r²SCAN+rVV10 with HSE06 band edges run on Bi2S3(100) covered by ZrSiSe(001) (remark: this method failed a lab check: a barrier's change between two metals on one substrate) finished: electron barrier = 0.08 eV
r²SCAN with hybrid band edges run on interface between a-Ti0.8Al0.2O1.9 and 3C-SiC (remark: a learned potential made the glass; this method failed its lab check) finished: electron barrier = 0.918 eV, hole barrier = 1.888 eV
r²SCAN with HSE06 band edges run on O-terminated diamond(110)–Yb interface (remark: this method failed its lab check) finished: electron barrier = 2.96 eV, hole barrier = 2.33 eV
r²SCAN+rVV10 with HSE06 band edges run on Ru(0001)–single-layer PbI2 interface (remark: this method failed a lab check: a barrier's change between two contacts, against spectra) finished: electron barrier = -0.052 eV
r²SCAN+rVV10 with HSE06 band edges run on I4/mcm W5Si3(101) on Pbcn BiVO4(010) (remark: this method failed a lab check: a barrier's change between two metals on one substrate) finished: electron barrier = 0.21 eV
r²SCAN with HSE06 band edges run on In2AsP(110)–Ca interface (remark: this method failed a lab check: a barrier's change between two contacts on one III–V crystal; this method failed a lab check: a barrier's change between two nitrides or other such compounds on Si or Ge) finished: electron barrier = -0.34 eV, hole barrier = 1.09 eV
r²SCAN+rVV10 with HSE06 band edges run on Cr(110)–single-layer Bi2Se3 interface (remark: the sheet didn't stay whole; this method failed a lab check: a barrier's change between two contacts, against spectra) finished: electron barrier = -0.70 eV
r²SCAN with HSE06 band edges run on InAlP2(001)–Nb3Ga2 interface (remark: this method failed its lab check) finished: electron barrier = 1.10 eV
r²SCAN+rVV10 with HSE06 band edges run on BiSe2(100) covered by PtAl(110) (remark: this method failed a lab check: a barrier's change between two metals on one substrate) finished: electron barrier = -0.06 eV, hole barrier = 0.76 eV
r²SCAN+rVV10 with HSE06 band edges run on Im-3m Cr(111) on P21/c Bi2O3(10-1) (remark: this method failed a lab check: a barrier's change between two metals on one substrate) finished: electron barrier = 0.64 eV
r²SCAN with HSE06 band edges run on InAlAs2(001)–NiSb interface (remark: this method failed a lab check: a barrier's change between two contacts on one III–V crystal; this method failed a lab check: a barrier's change between two nitrides or other such compounds on Si or Ge) finished: electron barrier = 0.57 eV, hole barrier = 0.79 eV
r²SCAN with HSE06 band edges run on InAlAs2(001)–ZrAg interface (remark: this method failed its lab check) finished: electron barrier = 0.35 eV, hole barrier = 1.01 eV
r²SCAN with HSE06 band edges run on β-Ga2O3(100)–CrSi interface (remark: this method failed its lab check) finished: electron barrier = 0.86 eV, hole barrier = 3.33 eV
r²SCAN with hybrid band edges run on interface between a-Ba0.6Ca0.4O and GaN (remark: a learned potential made the glass; this method failed a lab check: barrier for electrons) finished: electron barrier = 1.625 eV
r²SCAN+rVV10 with HSE06 band edges run on Zn(0001) on Si3N4(10−10) (α-silicon nitride structure) finished: electron barrier = 3.80 eV
r²SCAN+rVV10 with HSE06 band edges run on monolayer BiOI on 1T-TaS2 (remark: this method failed a lab check: a barrier's change between two contacts, against spectra) finished: electron barrier = 0.367 eV